{"formula": "Zr3Se2", "sg": "I4/mmm, no. 139", "xc": "HSE06", "average DOS within approximately ±0.2 eV of the Fermi level [states/eV per atom]": 0.259}
{"formula": "IrRh2CoAl4(11-20) surface", "sg": "R-3m, no. 166", "case": "8.3 Å slab", "xc": "HSE06", "average DOS within approximately ±0.2 eV of the Fermi level [states/eV per atom]": 0.260}
{"formula": "Sc3RuPt2(110) surface", "sg": "P4/mmm, no. 123", "case": "7.0 Å slab", "xc": "HSEsol", "average DOS within approximately ±0.2 eV of the Fermi level [states/eV per atom]": 0.482}
{"formula": "MoCoNi2Si5", "sg": "Imm2", "case": "(010) surface, 5.7 Å film", "xc": "optPBE-vdW", "average DOS within approximately ±0.2 eV of the Fermi level [states/eV per atom]": 0.486}
{"formula": "Ru4RhAl5", "sg": "P4/m", "xc": "PBEsol", "average DOS within approximately ±0.2 eV of the Fermi level [states/eV per atom]": 0.686, "G_Hill [GPa]": 114.7, "Young's modulus (Voigt–Reuss–Hill average) [GPa]": 292.9, "elastic constant C11 [GPa]": 366.5, "elastic constant C12 [GPa]": 133.5, "elastic constant C13 [GPa]": 155.7}
{"formula": "LaYCu2(110) surface", "sg": "Fm-3m, no. 225", "case": "12.4 Å slab", "xc": "r2SCAN", "average DOS within approximately ±0.2 eV of the Fermi level [states/eV per atom]": 0.818}
{"formula": "ScNb2Si2(100) surface", "sg": "P4/mbm, no. 127", "case": "17.1 Å slab", "xc": "HSE06", "average DOS within approximately ±0.2 eV of the Fermi level [states/eV per atom]": 0.451}
{"formula": "Ti3C2O(010) surface", "sg": "C2/m, no. 12", "case": "4.5 Å slab", "xc": "LDA", "average DOS within approximately ±0.2 eV of the Fermi level [states/eV per atom]": 0.346}
{"formula": "Mn2FeAl3(101) surface", "sg": "P4/mmm, no. 123", "case": "10.8 Å slab", "xc": "v2-sregTM", "average DOS within approximately ±0.2 eV of the Fermi level [states/eV per atom]": 0.719, "spin polarisation near the Fermi level [%]": -48.87, "maximum spin magnetic moment on a single atom [μ_B]": 3.593}
{"formula": "Ir3Ni(100) surface", "sg": "I4/mmm, no. 139", "case": "7.5 Å slab", "xc": "PBEsol", "average DOS within approximately ±0.2 eV of the Fermi level [states/eV per atom]": 1.601}
{"formula": "Y2RuCo", "case": "film, in (110) orientation,, approx. thickness 7 Å, Fe instead of the outermost Co", "xc": "r2SCAN", "average DOS within approximately ±0.2 eV of the Fermi level [states/eV per atom]": 0.767, "spin polarisation near the Fermi level [%]": -32.44, "maximum spin magnetic moment on a single atom [μ_B]": 2.843}
{"formula": "ZrMnPt2(100) surface", "sg": "I-4m2, no. 119", "case": "5.9 Å slab", "xc": "vdW-DF-C09", "average DOS within approximately ±0.2 eV of the Fermi level [states/eV per atom]": 0.948, "spin polarisation near the Fermi level [%]": -11.06, "maximum spin magnetic moment on a single atom [μ_B]": 3.903}
{"formula": "Zr2ZnAl", "sg": "Amm2", "case": "(010) surface, 6.7 Å film", "xc": "HSE12s", "average DOS within approximately ±0.2 eV of the Fermi level [states/eV per atom]": 0.695}
{"formula": "In3PAs2(10-10) surface", "sg": "P-3m1, no. 164", "case": "6.8 Å slab", "xc": "HSE06", "remark": "doubtful", "average DOS within approximately ±0.2 eV of the Fermi level [states/eV per atom]": 0.255}
{"formula": "C49 HfGe2(100) surface", "case": "5.7 Å slab", "xc": "HSE06", "average DOS within approximately ±0.2 eV of the Fermi level [states/eV per atom]": 0.597}
{"formula": "Y6Rh5Pd(010) surface", "sg": "Cmmm, no. 65", "case": "14.4 Å slab", "xc": "PBEsol", "average DOS within approximately ±0.2 eV of the Fermi level [states/eV per atom]": 0.561}
{"formula": "Pd4CuSn(010) surface", "sg": "C2/m, no. 12", "case": "17.2 Å slab", "xc": "r2SCAN", "average DOS within approximately ±0.2 eV of the Fermi level [states/eV per atom]": 0.435}
{"formula": "Ge3Si2C", "sg": "P3m1", "case": "(11-20) surface, 5.6 Å film", "xc": "PBEsol", "average DOS within approximately ±0.2 eV of the Fermi level [states/eV per atom]": 0.243}
{"formula": "Au7CuAl2(100) surface", "sg": "I4/mmm, no. 139", "case": "8.3 Å slab", "xc": "SG4", "remark": "doubtful", "average DOS within approximately ±0.2 eV of the Fermi level [states/eV per atom]": 0.390}
{"formula": "Hf2Zr7(10-10) surface", "sg": "P-62m, no. 189", "case": "7.5 Å slab", "xc": "WC", "average DOS within approximately ±0.2 eV of the Fermi level [states/eV per atom]": 1.597}
{"formula": "YNiCuSi2(100) surface", "sg": "I-4m2, no. 119", "case": "9.8 Å slab", "xc": "PBEsol", "average DOS within approximately ±0.2 eV of the Fermi level [states/eV per atom]": 0.590}
{"formula": "Ti2InN", "sg": "R-3m, no. 166", "xc": "v2-sregTM", "average DOS within approximately ±0.2 eV of the Fermi level [states/eV per atom]": 0.614, "Fermi velocity averaged over the Fermi surface [10⁵ m/s]": 2.541}
{"formula": "NbTi2Te6", "sg": "C2/m, no. 12", "case": "two-dimensional (2D) nanosheet, 2-layer", "xc": "MS-PBEl", "average DOS within approximately ±0.2 eV of the Fermi level [states/eV per atom]": 0.543}
{"formula": "PdZn5(010) surface", "sg": "Amm2, no. 38", "case": "7.0 Å slab", "xc": "HSE06", "average DOS within approximately ±0.2 eV of the Fermi level [states/eV per atom]": 0.270}
{"formula": "Y2Ni2Sn(010) surface", "sg": "Immm, no. 71", "case": "8.3 Å slab", "xc": "HSE12", "average DOS within approximately ±0.2 eV of the Fermi level [states/eV per atom]": 0.515}
{"formula": "Ti2RhNiSb2", "sg": "R3m", "xc": "LDA", "average DOS within approximately ±0.2 eV of the Fermi level [states/eV per atom]": 0.947}
{"formula": "VPt4Pd2", "sg": "C2/m", "case": "(110) surface, 10.5 Å film", "xc": "rev-vdW-DF2", "average DOS within approximately ±0.2 eV of the Fermi level [states/eV per atom]": 0.923}
{"formula": "Sr2Pt3Zn6", "case": "film, in (10-10) orientation,, thickness: approx. 13 Å, indexing: ordered cell", "xc": "r2SCAN", "average DOS within approximately ±0.2 eV of the Fermi level [states/eV per atom]": 0.383}
{"formula": "Pd7In(100) surface", "sg": "I4/mmm, no. 139", "case": "3.9 Å slab", "xc": "r2SCAN", "average DOS within approximately ±0.2 eV of the Fermi level [states/eV per atom]": 1.481}
{"formula": "CrIr", "sg": "Cmmm", "xc": "r2SCAN+rVV10", "average DOS within approximately ±0.2 eV of the Fermi level [states/eV per atom]": 0.917, "Fermi velocity averaged over the Fermi surface [10⁵ m/s]": 2.972}
{"formula": "BaSbAs(11-20) surface", "sg": "P3m1, no. 156", "case": "7.2 Å slab", "xc": "MVS", "average DOS within approximately ±0.2 eV of the Fermi level [states/eV per atom]": 0.372}
{"formula": "TaSn2SSe5", "sg": "Cm", "xc": "HSE12", "average DOS within approximately ±0.2 eV of the Fermi level [states/eV per atom]": 0.144}